Calculated properties

PBEsol+DMFT predicts that the (010) surface of SrAgCrTe3 (space group P21/m) (8.4 Å film) has a maximum dynamically screened moment of a d shell in the paramagnetic state of 3.595 Bohr magnetons and a largest instantaneous d-shell magnetic moment of 3.789 Bohr magnetons.

PBEsol+DMFT gives IrCoGe₂ (space group P4/mmm, No. 123) a maximum dynamically screened moment of a d shell in the paramagnetic state of 0.258 Bohr magnetons, a largest instantaneous d-shell magnetic moment of 1.354 Bohr magnetons and a quasiparticle mass enhancement of 1.254.

PBEsol+DMFT predicts that a substitutional nickel impurity at the iron site in FePd₆In (space group P4/mmm, No. 123) (1/4 substitution) has a maximum dynamically screened moment of a d shell in the paramagnetic state of 3.010 Bohr magnetons and a largest instantaneous d-shell magnetic moment of 3.120 Bohr magnetons.

PBEsol+DMFT predicts that a neutral silver vacancy (5-fold site) in Ag₃MnP₂O₈ (space group P-1, No. 2) (42 atoms per supercell) has a maximum dynamically screened moment of a d shell in the paramagnetic state of 3.925 Bohr magnetons and a largest instantaneous d-shell magnetic moment of 3.997 Bohr magnetons.

PBEsol+DMFT predicts that TiMn₄Te₄ (space group I4/m, No. 87) has a maximum dynamically screened moment of a d shell in the paramagnetic state of 2.600 Bohr magnetons and a largest instantaneous d-shell magnetic moment of 3.046 Bohr magnetons.

PBEsol+DMFT predicts that the TaVN (11-20) surface (space group P3m1, No. 156) (4.5 Å thick) has a maximum dynamically screened moment of a d shell in the paramagnetic state of 0.172 Bohr magnetons, a largest instantaneous d-shell magnetic moment of 1.804 Bohr magnetons and a quasiparticle mass enhancement of 1.143.

PBEsol+DMFT gives a substitutional cobalt impurity at the copper site in Ag₂CuSnSe₄ (space group I-4, No. 82) (1/4 substitution) a maximum dynamically screened moment of a d shell in the paramagnetic state of 2.144 Bohr magnetons and a largest instantaneous d-shell magnetic moment of 2.269 Bohr magnetons.

PBEsol+DMFT gives Nb substituting for Ga in TlSe-type InGaTe2 (space group I4/mcm) (1 in 8) a maximum dynamically screened moment of a d shell in the paramagnetic state of 1.585 Bohr magnetons and a largest instantaneous d-shell magnetic moment of 2.185 Bohr magnetons.